Ir (space group Fm-3m), 1/2⟨110⟩ edge dislocation, Burgers vector 1/2⟨110⟩, line along ⟨112⟩, glide plane (111), dipole array with cores 24 Å apart by RPBE on PBEsol geometries (remark: not checked against measurements) -> line energy (core and elastic parts) 1.954 eV/Å
amorphous Al2O3 with 7.2 F/nm², reaction Al* + 3 F* + 3 Si(CH3)3(OCH3)(g) → Al vacancy + Al(OCH3)3(g) + 3 SiF(CH3)3(g) at a top Al atom (originally bonded to 2 O and 2 F), lateral cell area of 1.11 nm² by r2SCAN+rVV10 (remark: this method missed its lab check on which materials etch; one patch of a glass that a learned potential made; the surface is metastable, as it has a lower form) -> overall reaction energy per atom removed 3.24 eV
bare Ru(0001) surface, C atom (in CH3Al; bonded to 3 H and Al) of reacted AlMe3 (split into CH3Al (on Ru) and 2 × CH3 (on Ru)), surface concentration Γ = 0.99 nm⁻² by r2SCAN on r2SCAN+rVV10 geometries (remark: other products may be lower) -> Bader charge of C (ground state) -0.78 e, Bader charge of C (with the core hole, counting its charge) -1.36 e, adsorbate's gain of Bader electrons with the core hole (which overstates the charge transfer) 0.82
a-SiO2 with a surface OH coverage of 4.1 per nm², tricarbonyl(trimethylenemethane)ruthenium adsorbed on a full inhibitor layer of trimethoxy(propyl)silane (bound by Si(nPr)(OMe)3 + H* → SiC5H13O2* + CH4O; 2.8 per nm²), lateral cell area: 1.45 nm² by HSE06-D3(BJ)//r2SCAN+rVV10 (remark: not checked against measurements; one patch of a glass that a learned potential made; the slab has a lower form) -> molecular adsorption energy (negative if bound) -0.46 eV
nitrogen-on-oxygen substitutional defect in InGaZnO4 (amorphous, low density, 4.75 g/cm³), O site, first coordination shell in the undefected structure: 2 Ga (1.86, 1.89 Å) + 1 In (2.23 Å) by HSE06 (relaxed in HSE06) (remark: a learned potential made the glass; not checked against measurements, and a related check on crystals missed; one site in one model) -> reaction energy of filling the O vacancy (negative if favourable) (from ½N2, charge 0 when empty and -1 when filled, Fermi level at the conduction band minimum) -0.42 eV, reaction energy of filling the O vacancy (negative if favourable) (from ½N2, charge +2 when empty and -1 when filled, Fermi level at the conduction band minimum) -0.97 eV
O at the Σ13 (510)[001] symmetric tilt grain boundary in bcc Mo, interstitial, 3.95 solute atoms per nm² by LAK + Landauer transport (remark: the same calculation in r2SCAN missed its lab check on pure metals' clean boundaries; the solute changed the boundary's structure; may not be converged) -> specific resistance added to the clean boundary's 0.485 fΩ m², specific resistance 1.11 fΩ m², mean electron reflection probability 57.0 %, Landauer conductance per area 0.5137 ×10¹⁵ S/m²
Hf0.5Zr0.5O2:Cd (Pca2₁, 6.25% cation-site substitution, 3.12% of O sites vacant for charge balance), fully relaxed Hf15Zr15Cd2O62 supercell, one special quasi-random structure by r2SCAN+rVV10 -> volume per cation site 33.74 Å³, mean polar displacement of the anions from their fluorite sites 0.272 Å
amorphous SiBCN network in which 8% of the atoms are hydrogen (simulation cell Si28B24N54C8H10), reaction B-C + NH3 → B-NH2 + H-C of one molecule with one B-C bond, min. found across such bonds by PBE0-D3(BJ) on r2SCAN+rVV10 geometries (remark: barely checked against measurements; the glass is a bond-switching model; this glass's gap and easiest reactions may be those of defects; probably about 0.2 eV too low, to judge by coupled cluster on molecules) -> transition-state energy (relative to the free gas and the empty glass) -0.44 eV
cyclo[C(CHCH3)CHCHCHCH]* → cyclo[C(CCH3)CHCHCHCH]* + H* on Al/Ni-terminated NiAl(110) by rev-vdW-DF2 (remark: this method missed its lab check) -> activation barrier from the adsorbed reactant 1.07 eV, energy of the transition state relative to the gas-phase reactant -0.27 eV
(100) surface of HfF4, reaction Hf* + 4 F* + 2 Hacac(g) → Hf vacancy + HfF2(acac)2(g) + 2 HF(g) at a top Hf atom (originally bonded to 6 F), lateral cell area of 1.52 nm² by HSE06-D3(BJ)//r2SCAN+rVV10 (remark: r2SCAN+rVV10 missed its lab check on which materials etch) -> overall reaction energy per atom removed 2.67 eV
polar orthorhombic (Pca21) Hf0.5Zr0.5O2 with Ce on 12.5% of the cation sites, (111)-oriented film at +2% biaxial strain, single Hf14Zr14Ce4O64 special quasirandom structure by r2SCAN+rVV10 -> effective coordination number of Ce 6.7, mean bond length of Ce 2.282 Å, effective coordination number of Hf 6.7, mean bond length of Hf 2.147 Å, effective coordination number of Zr 6.6, mean bond length of Zr 2.156 Å
OSG (SiCOH) with one methyl group per three Si atoms (modeled as Si30C10O55H30), reaction Si-O + H2O → Si-OH + H-O of one molecule with one Si-O bond, in the final state of the reaction at Si in 4-fold O coordination, cleaving a typical 1.6 Å bond to O that linked 2 Si at an angle of 164° by r2SCAN+rVV10 (remark: the glass is a bond-switching model) -> distance from the attacked Si to the leaving O 3.42 Å, distance from the attacked Si to the molecule's O 1.62 Å, distance from the molecule's O to the transferred H 1.75 Å, distance from the leaving O to the transferred H 0.97 Å
two-atom system of uncharged Tc and In in free space, lowest-energy state found, with respect to the isolated atoms by scalar-relativistic CCSD(T) (remark: not checked against measurements) -> interaction energy (1.5 Å apart) 29.79 eV, interaction energy (1.6 Å apart) 19.72 eV, interaction energy (1.8 Å apart) 7.729 eV, interaction energy (2 Å apart) 2.284 eV, interaction energy (2.2 Å apart) 0.058 eV, interaction energy (2.4 Å apart) -0.672 eV
amorphous Ga-Zn oxide (Ga:Zn = 2:1), Ga atom (bonded to 5 O; to 4 O without the defect; 2.50 Å from the defect) at interstitial H (charge -1; as a hydroxyl; nearest metals Ga at 2.4 Å, Ga at 2.4 Å, Ga at 2.5 Å, Ga at 2.5 Å and Ga at 2.6 Å) by LAK on r2SCAN geometries (remark: such values missed their lab check; a learned potential made the glass; metals trap two of the electrons, and in HSE06 such forms are almost never as stable as charge +1) -> quadrupole coupling C_Q of ⁷¹Ga 19.8 MHz
adsorbed XeF2 on fluorinated monoclinic-phase HfO2(001) with a bridging F density of 7.6 nm⁻², non-dissociative adsorption, θ = 0.95 nm⁻² by r2SCAN+rVV10 (remark: not checked against measurements; one of several forms of this termination; the surface is metastable, as it has a lower form; at best metastable, as a reacted form is lower in r2SCAN+rVV10) -> adsorption energy (negative if bound) -1.07 eV
the aqueous half-reaction [FeF4(H2O)2]⁻ + e⁻ ⇌ [FeF4]²⁻ + 2 H2O by ωB97M-V/SMD//B3LYP-D4 with no outer waters and a literature proton hydration energy (remark: this method missed its lab check; the method's mean absolute error on like measurements is 0.49 V) -> standard reduction potential vs SHE -0.23 V
Al on Mo's site in a stack of monoclinic HfO2(010) between Mo(110) electrodes with 5.6 more O per nm², interface 1, first electrode layer from the oxide, 9 molybdenum and 2 oxygen neighbours, N = 9.4×10¹³ cm⁻² by HSE (remark: one site in one model) -> Bader charge of the Al atom 1.70 e
(O2)_i in amorphous In–Ga–Zn–O (In:Ga:Zn = 4:1:1), site next to a void, relaxing at q = 0 to triplet O2 with no O–metal bonds by HSE (remark: a learned potential made the glass; not checked against measurements, and a related check on crystals missed; one site in one model) -> effective correlation energy U -0.29 eV
Hf1 O4 Si1 (space group I4_1/amd, no. 141), H in an interstitial position, charge 0, spin 1/2, about C2 symmetry, nucleus: O with 1 Si at 1.64 Å and 2 Hf at 2.12 to 2.29 Å, 1.92 Å from the atom with the most spin, mean of 2 alike by DD-PBE0 on HSE06 geometries (remark: this charge is never the stable one) -> isotropic ¹⁷O hyperfine coupling a -53.6 MHz, axial ¹⁷O hyperfine coupling b (A∥ = a + 2b) -19.9 MHz, quadrupole coupling eQVzz/h of ¹⁷O -2.70 MHz, net spin on the atom (in its Voronoi cell) 0.111 electrons
association of the [Cu(H2O)6]²⁺ and C6H5O7³⁻ ions in water to form [Cu(C6H5O7)(H2O)3]⁻ with loss of 3 H2O, ligand, in any protonation state: citrate by ωB97M-V/SMD//B3LYP-D4 with 12 explicit outer waters (remark: this method missed its lab check; the method's mean absolute error on like measurements is 1.8 log units) -> log10 of the binding constant at 25 °C 13.0, standard Gibbs energy of reaction at 25 °C -74.2 kJ/mol
B20 CoSi (space group P2_13, no. 198), Ga-for-Si substitution by GGA-PBEsol (remark: not checked against measurements) -> relaxation volume 2.9 Å³, slope of the formation energy with tensile biaxial strain in the (001) plane -52 meV/%, slope of the formation energy with tensile strain under uniaxial stress along [100] -19 meV/%
gaseous HfCl2, name: hafnium dichloride by ωB97M-V//ωB97X-D3(BJ) -> change in the cation's energy on relaxing from the neutral's geometry -0.59 eV, change in the anion's energy on relaxing from the neutral's geometry -0.09 eV
adatom of Au on free-standing pentagonal monolayer PdSe2 by r2SCAN+rVV10 with spin–orbit coupling (remark: such values missed their lab check) -> transition level above valence band (+1/0) -0.22 eV, transition level below conduction band (+1/0) 1.83 eV, transition level relative to the vacuum level (+1/0) -5.83 eV, transition level above valence band (0/-1) 1.05 eV, transition level below conduction band (0/-1) 0.55 eV, transition level relative to the vacuum level (0/-1) -4.55 eV
beta-Si3N4, silicon–nitrogen divacancy (V_Si–V_N), charge 0, spin 1/2, on the N site with 3 Si at a mean 1.73 Å, about Cs symmetry, nucleus: N with 2 Si at 1.62 to 1.63 Å, 3.06 Å from the atom with the most spin, mean of 2 alike by r2SCAN on HSE06 geometries -> quadrupole coupling eQVzz/h of ¹⁴N -0.90 MHz, net spin on the atom (in its Voronoi cell) 0.080 electrons
gaseous triisobutylaluminium (Al(iBu)3), C atom (bonded to 3 H and C; one of 6 alike), molecule in isolation by r2SCAN on r2SCAN+rVV10 geometries -> Bader charge of C (ground state) 0.00 e, Bader charge of C (with the core hole, counting its charge) -1.08 e, range of the initial-state C 1s shifts over the like atoms (highest less lowest) 0.42 eV
dissociation of adsorbed CH2OH into CHOH* and H* on Si-terminated C54 TiSi2(111) by rev-vdW-DF2 -> C-H distance in the transition state (breaking bond) 1.76 Å, magnitude of the transition state's imaginary frequency (rigid slab) 720 cm-1, net Bader charge on the adsorbate in the transition state -1.06 e, zero-point correction to the forward barrier -0.16 eV
hydrogenated a-SiCN containing 39 atom % H (Si36N22C28H54 supercell), reaction Si-N + H2 → Si-H + H-N of one molecule with one Si-N bond, one typical scissile bond (1.73 Å), attack at Si bearing 2 N and 2 C, leaving-group N attached to 1 H and 2 Si at 121° and 123° to the scissile bond by transition-state theory on r2SCAN+rVV10 (remark: not checked against measurements; the glass is a bond-switching model; no tunnelling or back reaction) -> log10 of the prefactor in s⁻¹ (including the zero-point term, 25 °C) 10.9, log10 of the rate constant in s⁻¹ (once the molecule is beside the bond, 400 °C) -6.3, log10 of the rate per bond in s⁻¹ (in equilibrium with the gas at 1 bar, 400 °C) -10.8, log10 of the prefactor in s⁻¹ (including the zero-point term, 400 °C) 10.7, log10 of the rate constant in s⁻¹ (once the molecule is beside the bond, 900 °C) 0.8, log10 of the rate per bond in s⁻¹ (in equilibrium with the gas at 1 bar, 900 °C) -3.6
monoclinic Ga2O3, C-for-O substitution, O site, CN = 3 (Ga), d_avg = 1.91 Å, M = 1 μB (q = +3), 0 μB (q = +2), metastable at q = +2 by HSE (remark: it has rearranged away from the named sites; one charge is never the lowest (negative U); the host also self-traps holes; such values missed their lab check) -> emission width at 0 K (hole capture at charge +2) 0.53 eV
first transition state for Si-N bond cleavage in the silicon nitride cluster model Si(NH2)2F-NHSiH3 by H3PO4 in water, 1 further explicit water, etchant at 1 mol/L, associative path; at this point: Si-O forms by ωB97M-V/SMD//B3LYP-D4 -> Si-N Wiberg bond order (bond to the leaving group) 0.85, intrinsic atomic orbital charge on the central Si 1.89 e, intrinsic atomic orbital charge on the leaving N -1.20 e, Si-O Wiberg bond order (forming bond) 0.07
dissociative attachment process e + PtI4 → I + PtI3⁻ in the gas phase by B2GP-PLYP-D3(BJ)//ωB97X-D3(BJ) (remark: not checked against measurements) -> thermochemical threshold energy at 0 K -2.46 eV
the gas-phase dissociative ionization e⁻ + MoH(CO)4 → Mo(CO)4 + H⁺ + 2 e⁻ by ωB97M-V//ωB97X-D3(BJ) (remark: not checked against measurements) -> thermochemical threshold energy at 0 K 15.25 eV
Si–Si hydrolysis of Si(SiH3)2(OH)-SiH3 (silicon cluster model, aqueous, HF-assisted), 3 extra explicit H2O, [etchant] = 1 M, associative pathway by ωB97M-V/SMD//B3LYP-D4 (remark: this method missed its lab check) -> Gibbs energy of the reactant complex relative to the separated reactants (25 °C) 22.8 kJ/mol, Gibbs energy of the first transition state relative to the separated reactants (Si-O forms and H transfer, 25 °C) 109.2 kJ/mol, Gibbs energy of the intermediate relative to the separated reactants (adduct, 25 °C) 102.5 kJ/mol, Gibbs energy of the second transition state relative to the separated reactants (Si-Si breaks and 2 H transfers, 25 °C) 125.6 kJ/mol, Gibbs energy of the product complex relative to the separated reactants (25 °C) -58.8 kJ/mol